SnSe2, ultrathin sheet, parallel-stacked bilayer, Se on top of Sn by HSE06@PBE → valence band maximum below the vacuum level 6.37 eV
SnS2, ultrathin sheet, two monolayers stacked with a 180° twist, sulfur above sulfur by LDA → valence band maximum below the vacuum level 6.92 eV
GaSe, ultrathin sheet, parallel-stacked bilayer, Se on top of Se by r2SCAN+D3(BJ) → valence band maximum below the vacuum level 5.87 eV
HgGeSe2, ultrathin sheet, two monolayers stacked with a 180° twist, selenium above selenium by rev-vdW-DF2 (remark: doubtful) → valence band maximum below the vacuum level 5.61 eV
ZrSSe, sheet by HSEsol (remark: doubtful) → valence band maximum below the vacuum level 6.35 eV
WSeTe, ultrathin sheet, parallel-stacked bilayer, Te on top of Se by optB88-vdW (remark: doubtful) → valence band maximum below the vacuum level 5.56 eV
MoSe2, ultrathin sheet by PBE+D3(BJ) → valence band maximum below the vacuum level 5.29 eV
ZrS2, sheet, two layers, turned 180°, S over a deeper S by LDA (remark: doubtful) → valence band maximum below the vacuum level 6.41 eV
ordered GaSe0.5S0.5, ultrathin sheet, parallel-stacked bilayer, S on top of Ga by PBE+D3+SOC (remark: doubtful) → valence band maximum below the vacuum level 5.44 eV
SiSSe, ultrathin sheet, two monolayers stacked with a 180° twist, selenium above selenium by LDA+SOC (remark: doubtful) → valence band maximum below the vacuum level 6.00 eV
WSSe, sheet, two layers, parallel, S over W by PBE (remark: doubtful) → valence band maximum below the vacuum level 4.27 eV
ordered In0.5Ga0.5Se, ultrathin sheet by PBE+D3(BJ)+SOC (remark: doubtful) → valence band maximum below the vacuum level 5.74 eV
TlLuPI, ultrathin sheet, parallel-stacked bilayer, Tl on top of I by rev-vdW-DF2 (remark: doubtful) → valence band maximum below the vacuum level 5.51 eV
SbGaSe2S, sheet, two layers, turned 180°, Se over Sb by PBE+D3(BJ) (remark: doubtful) → valence band maximum below the vacuum level 5.32 eV
BiSbTe3, ultrathin sheet, 2L, θ = 0°, Te aligned over a deeper Te atom by PBE+D3 (remark: doubtful) → valence band maximum below the vacuum level 4.92 eV
GaTe, ultrathin sheet by HSE06@PBE → valence band maximum below the vacuum level 5.67 eV
Bi2Se3, ultrathin sheet, parallel-stacked bilayer, Se on top of Se by HSE06 → valence band maximum below the vacuum level 6.04 eV
Bi2SSe2, ultrathin sheet, parallel-stacked bilayer, Se on top of Bi by PBE+D3(BJ) → valence band maximum below the vacuum level 5.65 eV
BiSbSTe2, ultrathin sheet, two monolayers stacked with a 180° twist, tellurium above tellurium by LDA (remark: doubtful) → valence band maximum below the vacuum level 6.24 eV
WTe2, sheet, two layers, turned 180°, Te over a hollow by HSE06 → valence band maximum below the vacuum level 5.03 eV
In2SeS, sheet, two layers, parallel, Se over S by r2SCAN+rVV10 (remark: doubtful) → valence band maximum below the vacuum level 6.41 eV
ordered AlTe0.5Se0.5, ultrathin sheet, parallel-stacked bilayer, Se on top of Te by HSE06@PBE (remark: doubtful) → valence band maximum below the vacuum level 5.39 eV
ScSbSe2Te, ultrathin sheet by revTPSS (remark: doubtful) → valence band maximum below the vacuum level 4.61 eV
InSe, ultrathin sheet by PBEsol → valence band maximum below the vacuum level 5.82 eV
NiClBr, ultrathin sheet, 2L, θ = 180°, Cl atop Ni by MS2 (remark: doubtful) → valence band maximum below the vacuum level 6.12 eV
Sb2SeTe2, sheet, two layers, turned 180°, Se over Sb by PBE+D3(BJ) (remark: doubtful) → valence band maximum below the vacuum level 4.45 eV
InGaS2, sheet, two layers, turned 180°, S over In by PBE+rVV10L (remark: doubtful) → valence band maximum below the vacuum level 6.38 eV
Sc2SeTe2, ultrathin sheet by r2SCAN+rVV10 (remark: doubtful) → valence band maximum below the vacuum level 5.65 eV
SnO2, ultrathin sheet by PBEsol → valence band maximum below the vacuum level 8.43 eV
BiSbSe2Te, ultrathin sheet by HSEsol (remark: doubtful) → valence band maximum below the vacuum level 6.00 eV
MoSSe, ultrathin sheet, 2L, θ = 180°, S atop Se by PBE+D3(BJ) (remark: doubtful) → valence band maximum below the vacuum level 4.56 eV
InSbSe2Te, sheet, two layers, turned 180°, Te over Se by r2SCAN (remark: doubtful) → valence band maximum below the vacuum level 5.88 eV